At the BEEF-vdW level, Zr4SiGeAs2Te4 (#121) shows a density of states within about 0.4 eV of the Fermi level of 0.356 states/eV per atom.